DFT results

According to DFT (r2SCAN), tetragonal ZnAgHf (P4/nmm) has a bulk modulus of 112 GPa.